gas-phase dissociation Cu(OH)(iPr-amd)⁺ → Cu(iPr-amd) + OH⁺, iPr-amd: N,N'-diisopropylacetamidinato by ωB97M-V//ωB97X-D3(BJ) (remark: not checked against measurements; the double hybrid and the other functionals disagree) -> energy change on dissociation at 0 K 8.85 eV
interstitial H at the (110) twin boundary in monoclinic HfO2, most stable site, charge +1, one solute atom per 1.15 nm² by DFT-r2SCAN (remark: no finite-size charge correction) -> shortest H-O distance from the solute 0.97 Å, Bader charge of the hydrogen solute 0.57 e, atomic volume of the H solute (Voronoi) 9.0 Å³
indium gallium oxide (amorphous, 1 In per 5 Ga), Ga atom (bonded to 5 O; 3.44 Å from the defect) at interstitial H (charge -1; as H on metal; nearest metals Ga at 1.6 Å, In at 2.0 Å, In at 3.3 Å, Ga at 3.4 Å and Ga at 3.5 Å) by DFT-r2SCAN (remark: such values missed their lab check; a learned potential made the glass; usually not the lowest form at this charge) -> ⁷¹Ga quadrupole coupling C_Q (eQV_zz/h) 14.5 MHz, asymmetry parameter η of the electric field gradient tensor 0.60
copper (space group Fm-3m, no. 225), ordered alloy formed by replacing 1 out of every 16 Cu atoms with Cd, Cu15Cd (neutral, Im-3m), loaded in tension along [110] with the transverse and shear stresses relaxed by DFT-r2SCAN -> strain perpendicular to both the pulling direction and [001] at 1% axial extension 0.2 %, strain perpendicular to both the pulling direction and [001] at 2.5% axial extension 0.4 %, strain perpendicular to both the pulling direction and [001] at 5% axial extension 1.0 %, strain perpendicular to both the pulling direction and [001] at 6.2% axial extension 1.4 %, strain perpendicular to both the pulling direction and [001] at 7.5% axial extension 1.8 %, strain perpendicular to both the pulling direction and [001] at 10% axial extension 3.2 %
Ir (space group Fm-3m), Hf on Ir's site at the 1/2⟨110⟩ 60° dislocation, Burgers vector 1/2⟨110⟩, line along ⟨110⟩, glide plane (111), one defect per 8.1 Å of line by DFT-PBEsol -> distance r from the core center, most stable site 3.6 Å
added In atom in a-La2Si2O7, q = +1 e, averaged over the simulation cells by r²SCAN+rVV10 on r²SCAN geometries (remark: not checked against measurements; a learned potential made the glass; a lower path may be missing) -> migration barrier over 10 Å from the lowest-energy site 2.60 eV
amorphous SnO2, one triplet O2 molecule, at one cell's lowest site, centred 1.28 Å from the nearest atom of the undisturbed glass, closest contact O to O 2.34 Å by r²SCAN+rVV10 (remark: not checked against measurements; a learned potential made the glass; bonds of the glass change; the search can miss sites where the gas takes an electron or reacts) -> gas insertion energy E_ins (w.r.t. the free gas, negative for binding) 0.99 eV, zero-point energy correction to the solution energy 0.06 eV
In-Ga-Zn oxide (amorphous, 5:1:3 metal atomic ratio), O atom (bonded to 3 In; 3.43 Å from the defect) at an O vacancy holding two H (charge +2; as one H on metal and a hydroxyl; the missing O was bonded to 2 In, 1 Ga and 1 Zn; nearest metals In at 2.2 Å, Zn at 2.2 Å, In at 2.3 Å, Ga at 2.3 Å and In at 3.4 Å) by HSE06 on r²SCAN geometries (remark: such values missed their lab check; a learned potential made the glass) -> C_Q(¹⁷O) 4.41 MHz
the reactant complex of the gas-phase protolysis IrCl3 + HN(CH3)2 → Ir(N(CH3)2)Cl2 + HCl, triplet by r²SCAN-D4//ωB97X-D3(BJ) (remark: not checked against measurements; strong spin-orbit coupling is left out) -> ΔH(298 K) relative to separated reactants -186.7 kJ/mol
Zn2SnO4 (space group P4122), Pd on Zn's site, on the 4a site with 6 O neighbours at a mean 2.13 Å, with the pure elements as reservoirs by rev-vdW-DF2 with HSE06 band edges (remark: not checked against measurements) -> energy of defect formation with the Fermi level at the gap centre 2.04 eV, stable charge state q at midgap E_F 2 e
inward migration of O at the N-terminated (10-11) surface of ε-TaN, 4.8 oxygen adatoms per square nanometer (4 per cell), all left on the surface but the most weakly bound, which moves from its best surface site to its best buried site no deeper than 2.15 Å by r²SCAN+rVV10 on rescaled rev-vdW-DF2 geometries (remark: not checked against measurements; the saddle leads to a state with a displaced host atom; the saddle leads to a state with another adatom moved) -> overall barrier height excluding zero-point energy 3.33 eV
reaction Zr(MeCp)2* + H* → Zr(MeCp)* + MeCpH* on Si-terminated ZrSi2(021) (axes c < a < b), MeCpH: 1-methylcyclopentadiene by harmonic transition-state theory on rev-vdW-DF2 (remark: this method missed its lab check on barriers; the saddle is only one stage's, and another may be higher; DFT didn't follow the whole path) -> log10 k_fwd (s⁻¹ per site, unit coverages) at 200 °C -9.2, log10 k_fwd (s⁻¹ per site, unit coverages) at 300 °C -5.2, log10 k_fwd (s⁻¹ per site, unit coverages) at 400 °C -2.4, log10(k_rev/s⁻¹) at 300 °C, per site at unit coverages -5.5
amorphous Ga2O3, Ga atom (bonded to 4 O; 3.22 Å from the defect) at an O vacancy holding two H (charge 0; as two H on metals; the missing O was bonded to 3 Ga; nearest metals Ga at 1.7 Å, Ga at 2.1 Å, Ga at 2.9 Å, Ga at 3.2 Å and Ga at 3.5 Å) by DFT-r2SCAN (remark: not checked against measurements; a learned potential made the glass; with the core hole its sign may differ) -> initial-state Ga 1s core-level binding energy shift relative to the Ga average in the defect-free film 0.07 eV, Ga 1s BE shift (initial state only, same atom, defective minus pristine) 0.30 eV
the aqueous reaction HF + H16GeSi9 (SMILES [SiH2]1[SiH]2[SiH2][SiH]3[SiH2][SiH]1[SiH2][GeH]([SiH2]2)[SiH2]3) → H17FGeSi9 (SMILES F[SiH2][SiH]1[SiH2][SiH]2[SiH2][GeH2][SiH2][SiH]([SiH2]1)[SiH2]2), undissociated molecules at 1 mol/L in pure water, no explicit solvent by ωB97M-V/SMD//B3LYP-D4 (remark: checked against only a few measurements; the continuum hydrates HF too weakly) -> free energy of reaction ΔG_r (T = 25 °C) -46.7 kJ/mol, electronic energy of reaction -77.8 kJ/mol
CH2NH2* on Si/Ti-terminated Ti5Si3(0001) by rev-vdW-DF2 (remark: the program warned about an electronic state) -> nearest-neighbour C_ads–Ti_surf distance 2.36 Å, nearest-neighbour N_ads–Ti_surf distance 2.14 Å, internal C-H bond length of the adsorbate 1.13 Å, internal C-N bond length of the adsorbate 1.49 Å, internal N-H bond length of the adsorbate 1.02 Å
uncoated wurtzite-phase ZnO (10-10), ordered monolayer of the phosphonic acid C11H25O3P (R-PO(OH)2 → RPO3H* + H*, R = undecyl, H* on a surface anion), grafting density 3.98 molecules/nm², 2 per simulation cell by rev-vdW-DF2 (remark: not checked against measurements; a proton has passed between the heads, so the equation gives their average form) -> grafting energy per molecule from the vapour onto the ungrafted surface (favourable when negative) -3.68 eV, areal reaction energy ΔE/A (uncoated surface and gas as reference, ΔE < 0 favorable) -14.7 eV/nm²
amorphous-phase Ru60Al15N25, melt-and-quench method by r²SCAN on PBEsol geometries (remark: its elements have begun to separate, so it may depend on the cell's size; a learned potential made the glass) -> DOS at the Fermi level 0.66 states/(eV atom)
Al-V co-doped m-HfO2 (P21/c), 9.38 cat% Al and 9.38 cat% V, 0 GPa, Hf26Al3V3O64 quasirandom supercell, single configuration by DFT (LDA) (remark: not checked against measurements) -> relative energy with respect to the ferroelectric Pca2_1 phase -50.5 meV per formula unit
rutile germanium dioxide, Fe at an interstitial site, Δμ_i = 0 for all elements, relative to the elemental phases by DFT-HSE06 (remark: a lower state may be missing; a hybrid suits this metal reservoir poorly; not checked against measurements) -> energy of defect formation with the Fermi level at the gap centre 1.57 eV, stable charge state q at midgap E_F 2 e, defect formation energy ΔH_D,q (q = +4, E_F = E_V) -3.75 eV, defect formation energy ΔH_D,q (q = +3, E_F = E_V) -3.73 eV, defect formation energy ΔH_D,q (q = +1, E_F = E_V) 1.10 eV
wurtzite aluminum nitride (space group P63mc, no. 186), Pd atom occupying an Al lattice site, charge 0, spin 3/2, about C3v symmetry, nucleus: Al with 4 N at 1.87 to 1.90 Å, 3.11 Å from the atom with the most spin, mean of 3 alike by DFT-HSE06 -> ²⁷Al quadrupolar coupling constant 2.47 MHz, η_Q 0.75, net unpaired spin inside the atomic Voronoi polyhedron 0.006 electrons, d-projected spin magnetization within the atom's PAW sphere 0.003 electrons
one Mn atom on free-standing monolayer 1T-SnS2 with one S vacancy in the upper face by RPBE on r²SCAN+rVV10 geometries (remark: not checked against measurements; may not be converged; a trap on the path costs more to leave; from below, a trap on the path costs more to leave; assumes that the spin changes freely) -> penetration barrier from above, relative to the landing site 0.41 eV, through-sheet diffusion barrier from below, starting at the landing site 1.06 eV
the gas-phase insertion GeH4 + SiHCl → GeH3SiH2Cl by ωB97M-V//ωB97X-D3(BJ) (remark: this method missed its lab check on activation energies; a lower saddle may exist) -> activation enthalpy at 298 K relative to the separated reactants on the singlet surface 15.8 kJ/mol
GaN(0001) with F at three quarters of a monolayer relative to the top Ga layer, reaction Ga(hfac)2* + F* + Hhfac(g) → Ga(hfac)3* + HF(g) at a top Ga atom (originally bonded to 3 N and 3 F), simulation cell with a 1.40 nm² cross-section parallel to the surface by HSE06-D3(BJ)//r²SCAN+rVV10 (remark: not checked against measurements; a state may be metastable; crowded by its periodic images; the polar slab has an unscreened field) -> ligand-uptake reaction energy -0.43 eV
gaseous GaMe2(tBu), name: (tert-butyl)dimethylgallium by G0W0@ωB97X-D3(BJ)//ωB97X-D3(BJ) (remark: not checked against measurements) -> BE of occupied level 2 (levels counted from the highest, degeneracies grouped) 9.8 eV, BE of occupied level 3 (levels counted from the highest, degeneracies grouped) 11.6 eV, BE of occupied level 4 (levels counted from the highest, degeneracies grouped) 13.0 eV, BE of occupied level 5 (levels counted from the highest, degeneracies grouped) 13.5 eV, BE of occupied level 6 (levels counted from the highest, degeneracies grouped) 13.8 eV, BE of occupied level 7 (levels counted from the highest, degeneracies grouped) 14.9 eV